First-principles data

Ni substituting for Ru at the Σ3 (112)[1-10] symmetric tilt grain boundary in CsCl-type RuAl, segregant areal density 2.29 nm^-2
functional: r2SCAN
remark: the solute's site lies off the boundary plane
smallest distance between an nickel atom and any aluminum atom: 2.54 Å
smallest distance between an nickel atom and any ruthenium atom: 2.58 Å
nickel solute charge by Bader partitioning: -0.86 e
increase in normal expansion over the pure, solute-free grain boundary: -0.04 Å